W4Mo (Fmmm), +0.8% uniaxial strain along [010] by EAM (force field) -> total energy per atom referenced to zero strain 1.222 meV atom⁻¹, stress along the uniaxial loading direction (positive for tension) 3.095 GPa
Ca4As2BrI (R-3m), +1.5% shear strain between [11-20] and [1-100] by DFT-LDA -> total energy per atom referenced to zero strain 0.548 meV atom⁻¹, τ$_{shear}$ 0.425 GPa
SiGe (P-3m1), +0.75% biaxial strain in the (0001) plane by BEEF-vdW -> total energy per atom referenced to zero strain 1.335 meV atom⁻¹, mean biaxial stress (tension positive) 1.335 GPa
cubic diamond (carbon), -0.5% uniaxial strain parallel to [110] by r2SCAN meta-GGA -> total energy per atom referenced to zero strain 0.590 meV atom⁻¹, stress along the uniaxial loading direction (positive for tension) -6.049 GPa
ordered Ba$_{0.5}$Sr$_{0.5}$CaOTe (P3m1), (0001) in-plane biaxial strain of +3.6%, no out-of-plane cell relaxation by CHGNet 0.3.0 (machine-learned potential) -> total energy per atom referenced to zero strain 20.94 meV atom⁻¹, mean biaxial stress (tension positive) 2.852 GPa
SrMg2N2 (P-3m1), -1.5% uniaxial strain along [1-100] by OFR2 -> total energy per atom referenced to zero strain 1.815 meV atom⁻¹, stress along the uniaxial loading direction (positive for tension) -2.670 GPa
Sn3Ge2S10 (P-3m1), -1.6% biaxial strain in the (0001) plane by vdW-DF3-opt1 -> total energy per atom referenced to zero strain 5.646 meV atom⁻¹, mean biaxial stress (tension positive) -2.648 GPa
Ga2AlPAs2 (I-4m2), +1.6% biaxial strain in the (001) plane, other dimensions held by PET-OMAD-S (machine-learned potential) -> total energy per atom referenced to zero strain 5.187 meV atom⁻¹, mean biaxial stress (tension positive) 2.302 GPa
Hf-V-Co compound Hf$_2$V$_3$Co (R$\bar{3}$m), -1% uniaxial strain parallel to [11$\bar{2}$0] by SevenNet-0 (machine-learned potential) -> total energy per atom referenced to zero strain 0.330 meV atom⁻¹, stress along the uniaxial loading direction (positive for tension) -0.658 GPa
Al$_2$NP (Pmn2$_1$), (001) in-plane biaxial strain of +3%, no out-of-plane cell relaxation by PET-OMAD-S (machine-learned potential) -> total energy per atom referenced to zero strain 24.42 meV atom⁻¹, mean biaxial stress (tension positive) 8.408 GPa
NaLiCdO$_2$ (sodium lithium cadmium oxide) (P3m1), (11$\bar{2}$0) biaxial strain, ε = -1.5% by DFT (PBEsol) -> total energy per atom referenced to zero strain 2.159 meV atom⁻¹, mean biaxial stress (tension positive) -1.901 GPa
alpha-silver gallium oxide (R$\bar{3}$m), shear strain of +4.5% between the [1$\bar{1}$00] and [11$\bar{2}$0] directions by WC -> total energy per atom referenced to zero strain 5.855 meV atom⁻¹, τ$_{shear}$ 3.427 GPa
NaBaSF (P4/nmm), +2.4% uniaxial strain parallel to [001] by MACE-MPA-0 (machine-learned potential) -> total energy per atom referenced to zero strain 2.018 meV atom⁻¹, stress along the uniaxial loading direction (positive for tension) 1.185 GPa
ordered In$_{0.25}$Ga$_{0.25}$Al$_{0.5}$P (Amm2), (001) in-plane biaxial strain of +1%, no out-of-plane cell relaxation by PET-OMAD-S (machine-learned potential) -> total energy per atom referenced to zero strain 2.248 meV atom⁻¹, mean biaxial stress (tension positive) 1.636 GPa
powellite (calcium molybdate), +1% uniaxial strain parallel to [001] by r2SCAN+rVV10 -> total energy per atom referenced to zero strain 0.342 meV atom⁻¹, stress along the uniaxial loading direction (positive for tension) 1.131 GPa
zinc silicate-III, (010) biaxial strain, ε = +0.5% by DFT (PBEsol) -> total energy per atom referenced to zero strain 0.246 meV atom⁻¹, mean biaxial stress (tension positive) 0.624 GPa
Ti-Mo-Ni-Pt compound Ti$_8$Mo$_2$NiPt (I4/mmm), (100) biaxial strain, ε = +0.75% by EAM (force field) -> total energy per atom referenced to zero strain 1.327 meV atom⁻¹, mean biaxial stress (tension positive) 1.688 GPa
Hf$_2$GeS$_4$Se$_2$ (Cm), -1.5% uniaxial strain parallel to [010] by vdW-DF -> total energy per atom referenced to zero strain 1.972 meV atom⁻¹, stress along the uniaxial loading direction (positive for tension) -1.667 GPa
MgHg2S3 (Cc), +1.2% uniaxial strain along [010] by DFT (PBEsol) -> total energy per atom referenced to zero strain 0.509 meV atom⁻¹, stress along the uniaxial loading direction (positive for tension) 0.561 GPa
BeO (F-43m), -1% biaxial strain in the (110) plane by Tersoff (force field) -> total energy per atom referenced to zero strain 2.475 meV atom⁻¹, mean biaxial stress (tension positive) -5.437 GPa
Ruddlesden-Popper barium orthostannate, +2% uniaxial strain parallel to [110] by DFT (PBEsol) -> total energy per atom referenced to zero strain 2.926 meV atom⁻¹, stress along the uniaxial loading direction (positive for tension) 2.862 GPa
In$_2$GaP$_2$As (I$\bar{4}$m2), (001) biaxial strain, ε = +3% by r2SCAN meta-GGA -> total energy per atom referenced to zero strain 12.97 meV atom⁻¹, mean biaxial stress (tension positive) 2.755 GPa
In$_2$TiF$_6$ (indium titanium fluoride) (C2/m), shear strain of +4.5% between the [001] and [010] directions by PET-MAD-S 1.6 (machine-learned potential) -> total energy per atom referenced to zero strain 0.210 meV atom⁻¹, τ$_{shear}$ 0.062 GPa
Ta$_2$O$_5$ (tantalum(V) oxide) (Cmmm), (001) in-plane biaxial strain of +2%, no out-of-plane cell relaxation by PET-OMAD-S (machine-learned potential) -> total energy per atom referenced to zero strain 18.43 meV atom⁻¹, mean biaxial stress (tension positive) 10.20 GPa
Sc$_2$O$_2$Se (P$\bar{3}$m1), -3% uniaxial strain parallel to [0001] by DFT (PBEsol) -> total energy per atom referenced to zero strain 7.885 meV atom⁻¹, stress along the uniaxial loading direction (positive for tension) -5.855 GPa
ilmenite zinc metastannate, +1.2% uniaxial strain parallel to [0001] by optB88-vdW -> total energy per atom referenced to zero strain 0.812 meV atom⁻¹, stress along the uniaxial loading direction (positive for tension) 1.948 GPa
ordered In$_{0.25}$Ga$_{0.75}$P$_{0.25}$As$_{0.75}$ (R3m), +3% uniaxial strain parallel to [1$\bar{1}$00] by r2SCAN meta-GGA -> total energy per atom referenced to zero strain 7.051 meV atom⁻¹, stress along the uniaxial loading direction (positive for tension) 3.196 GPa
K3HCl2 (P-3m1), -1.5% uniaxial strain along [11-20] by DFT (PBEsol) -> total energy per atom referenced to zero strain 0.392 meV atom⁻¹, stress along the uniaxial loading direction (positive for tension) -0.301 GPa
CsSnGaF6 (P1), -3.6% uniaxial strain along [001] by HSE06 hybrid DFT -> total energy per atom referenced to zero strain 1.190 meV atom⁻¹, stress along the uniaxial loading direction (positive for tension) -0.539 GPa
cubic CaSiO3 perovskite (Pm-3m), +1.5% biaxial strain in the (110) plane by rigid-ion Morse (force field) -> total energy per atom referenced to zero strain 6.669 meV atom⁻¹, mean biaxial stress (tension positive) 7.203 GPa
CdMgS2 (Pmn21), +2.4% uniaxial strain along [001], other dimensions held by r2SCAN-L -> total energy per atom referenced to zero strain 2.946 meV atom⁻¹, stress along the uniaxial loading direction (positive for tension) 1.803 GPa
Ga3NP2 (I-4m2), -3% uniaxial strain along [001] by r2SCAN meta-GGA -> total energy per atom referenced to zero strain 5.225 meV atom⁻¹, stress along the uniaxial loading direction (positive for tension) -3.154 GPa